Q: What does r2SCAN+rVV10 give for the etch step (*Ge)2(*GeH)GeBr + HCl(g) → (*Ge)2GeBrCl + *GeH2 (HCl breaking the Ge-Ge dimer bond) on Ge(100)(2×1) with two H atoms per dimer (one on each Ge) (1.28 nm² surface cell)?
A: The change in the cell's outward dipole (at the transition state, from the surface before the step) is -0.35 e Å, the Hirshfeld charge of the reacting Cl atom (at the transition state) is -0.27 e, the Hirshfeld charge of the reacting H atom (at the transition state) is -0.04 e and the change in the cell's outward dipole (with the products adsorbed, from the surface before the step) is -0.11 e Å.

Task: estimate the r2SCAN+rVV10 result for the etch step (*Si)SiH3 + *Ge-H → *Si-*Ge + SiH4(g) (SiH4 leaving, with a neighbour's H; once the site has reacted with 2 H2) on Si0.5Ge0.5(100)-(2×1), with one H on each dimer atom (at the Si that starts bonded to H at 1.48, H at 1.49, H at 1.49 and Si at 2.35 Å, whose 2.35 Å bond breaks, 1.22 nm² cell) (remark: one random arrangement of the alloy).
Answer: change in the cell's outward dipole (at the transition state, from the surface before the step) 0.03 e Å, Hirshfeld charge of the reacting Ge atom (at the transition state) 0.10 e and Hirshfeld charge of the reacting H atom (at the transition state) -0.08 e

Q: What does r2SCAN+rVV10 give for the reaction C2H5* + H* → C2H6(g) (recombinative desorption) at two top atoms that face each other across a trough (Al-C2H5 and N-H) on otherwise clean AlN(10-10) (1.23 nm² cell) (remark: the saddle covers only part of the step)?
A: The change in the cell's outward dipole (at the transition state, from the surface before the step) is 0.27 e Å.

Q: What does r2SCAN+rVV10 give for the etch step *Ga + *NH + HF(g) + H2O(g) → *Ga-F + *NH-H + H2O(g) (HF splitting its H-F bond over Ga and NH, with H2O as the proton's relay) on (10-10) face of GaN with one F adsorbed on each topmost Ga site and one H on each topmost N site (0.99 nm² surface cell) (remark: the saddle covers only a later part of the step)?
A: The change in the cell's outward dipole (at the transition state, from the surface before the step) is 0.27 e Å.

Q: What does r2SCAN+rVV10 give for the etch step (*Si)3CF + H(g) → (*Si)2CHF + *Si• (H• breaking the C-Si back bond, from the C side) on F-terminated 4H-SiC(000-1) (one F per surface C atom) (0.98 nm² surface cell) (remark: on the hexagonally stacked one of this polytype's two terraces)?
A: The change in the cell's outward dipole (after the step, with any gaseous product gone, from the surface before the step) is 0.07 e Å.

Q: What does r2SCAN+rVV10 give for the reaction Si-H* + AlEt3 → Si-Et* + AlHEt2 (ligand's swap with surface hydrogen) on Si(100)-(2×1) with a monolayer of hydrogen (one H on every dimerized Si) (1.18 nm² supercell)?
A: The change in the cell's outward dipole (at the transition state, from the surface before the step) is 0.12 e Å, the Hirshfeld charge of the reacting Si atom (at the transition state) is 0.13 e, the Hirshfeld charge of the reacting H atom (at the transition state) is -0.09 e, the Hirshfeld charge of the reacting Al atom (at the transition state) is 0.38 e, the Hirshfeld charge of the reacting C atom (at the transition state) is -0.15 e and the change in the cell's outward dipole (after the step, with any gaseous product gone, from the surface before the step) is 0.13 e Å.

Q: What does r2SCAN+rVV10 give for the etch step (*N)SiCl3 + Cl2(g) → *NCl + SiCl4(g) (Cl2 breaking the last Si-N back bond; once the site has reacted with 2 HCl) on β-Si3N4(0001) with 6.0 Cl and 6.0 NH per nm² (1.50 nm² cell) (remark: includes the strain of a crowded layer)?
A: The change in the cell's outward dipole (at the transition state, from the surface before the step) is -0.10 e Å and the change in the cell's outward dipole (after the step, with any gaseous product gone, from the surface before the step) is 0.13 e Å.